Simulation summary

Calculations on BaCa2PN (Cc, monoclinic) with r2SCAN, for one domain at 0 K yield a size of the longitudinal piezoelectric coefficient d along c of 24.3 pC/N. Calculations on TeO2 (P62, hexagonal) with DFT-HSE06 yield a calculated band gap of 3.9 eV. Experiment gives TeO2 (amorphous) an optical gap of 3.79 eV (bulk glass). With DFT-r2SCAN, we obtain for BeP8 (beryllium phosphide) (P-31m, trigonal) a volume of 14 Å³/atom. With DFT-HSE06, we obtain for K2NiF6 (potassium nickel fluoride) (Fm-3m, cubic) a net magnetic moment of 0.0 μB/atom. Calculations on Lu3In2Ga7O18 (lutetium indium gallium oxide) (Cm, monoclinic) with DFT-r2SCAN yield a density of 6.89 g/cm³ and a cohesive energy of 5.43 eV/atom. Calculations on PdAsP (Cc, monoclinic) with DFT-r2SCAN yield a net magnetic moment of 0.0 μB/atom. With Boltzmann equation in PET-MAD, on a structure that the potential relaxed and DFT didn't, we obtain for fergusonite LuNbO4 (C2/c) (temperature: 300) a mean lattice thermal conductivity at 300 K by the Boltzmann equation in a learned potential of 4.97 W/(m K), a lattice thermal conductivity in its best direction at 300 K by the Boltzmann equation in a learned potential of 5.72 W/(m K), a lattice thermal conductivity in its worst direction at 300 K by the Boltzmann equation in a learned potential of 3.97 W/(m K), a ratio of the best direction's lattice thermal conductivity to the worst's at 300 K by the Boltzmann equation in a learned potential of 1.44, a mean lattice thermal conductivity with one isotope of each element at 300 K by the Boltzmann equation in a learned potential of 4.97 W/(m K) and a mean width of the phonons, as a share of their frequency, at 300 K by the Boltzmann equation in a learned potential of 2.5 %. Calculations on SrPtAs (strontium platinum arsenide) (P63/mmc, hexagonal) with r2SCAN+rVV10 yield a density of 8.49 g/cm³, an energy above competing phases of 18 meV/atom, a cohesive energy of 4.84 eV/atom and a states at Fermi level of 0.64 per eV per atom. With DFT-PBEsol, we obtain for the Sc-Ni-Ir compound ScNiIr6 (Fm-3m, cubic) a formation energy of -0.2 eV/atom. With DFT-r2SCAN, we obtain for Na3AsS4 (R3c, rhombohedral) a formation energy of -0.9 eV/atom. Calculations on NaScTe2 (sodium scandium telluride) (R-3m, rhombohedral) with r2SCAN+rVV10 yield a volume of 28 Å³/atom. With DFT-r2SCAN, we obtain for HfSiSe (P4/nmm) a formation energy of -1.1 eV/atom. With Boltzmann equation in r2SCAN, we obtain for Na2Ca3I8 (sodium calcium iodide) (R-3m, rhombohedral) (temperature: 300) a mean width of the phonons, as a share of their frequency, at 300 K by the Boltzmann equation in r2SCAN of 8.6 %. With DFT-r2SCAN, we obtain for YSnP2 (yttrium tin phosphide) (P4/mmm, tetragonal) a formation energy of -0.9 eV/atom. With r2SCAN+rVV10, we obtain for CaTl3O (P4/mmm) a formation energy of -1.2 eV/atom. Calculations on TlLaCd2Se4 (thallium lanthanum cadmium selenide) (R-3m, rhombohedral) with r2SCAN+rVV10 yield a net magnetic moment of 0.0 μB/atom.